DFT results

Formula; Method; Result
Ga-for-Si substitution in layer 4 of a-Ti0.50(Si,Ge)0.50/Si0.5Ge0.5 interface sample 4 (site 1, NN: 1 Ge + 3 Si); HSE06+SOC; "segregation energy from the bulk -0.56 eV; shift of the electron barrier 0.531 eV"
B substituting for Si on the film side of the interface between Si and amorphous Ti0.50Si0.50 (sample 17, site 10, coordinated by 6 Ti and 1 Si); r2SCAN (our DFT code, on VASP's structure, k points: 4); "segregation energy from the bulk -0.66 eV; shift of the electron barrier 0.027 eV"
P-for-Si substitution at plane 3, site 1 (4-fold coordinated by Si) in a-Ti0.33Si0.67-on-Si contact sample 2; r2SCAN (VASP, relaxed, k points: 4); "segregation energy from the bulk -0.65 eV; shift of the electron barrier -0.539 eV; volume added by the dopant -1.27 Å³"
sample 4 of the contact of amorphous Ti0.33(Si,Ge)0.67 on Si0.5Ge0.5 with Ge replaced by S at plane 5, site 3 (1 Ge and 3 Si neighbours); HSE06+SOC; "segregation energy from the bulk -0.32 eV; shift of the electron barrier -0.476 eV"